When WGa3 (space group No. 25) is calculated with MACE-MPA-0 (machine-learned potential), the Hill-averaged shear modulus GH is 38.97 GPa, the Hill-averaged Young's modulus is 107.5 GPa, the Hill-averaged Poisson ratio is 0.379, the longitudinal sound speed in the polycrystalline material is 4.384 km/s, the shear sound speed (polycrystalline) is 1.937 km/s and the Debye temperature derived from elastic moduli is 259.9 K.
When YRhInGa4 (space group No. 123) is calculated with HSE03+SOC, the calculated Eg is 0.00 eV.
When NiZnTe (space group No. 216) is calculated with WC, the min. optical phonon freq. at Γ (imag. as negative) is 138.3 cm-1.
When CmPt2 (space group No. 227) is calculated with PBEsol, the net magnetic moment μ is 2.31 Bohr magnetons per atom.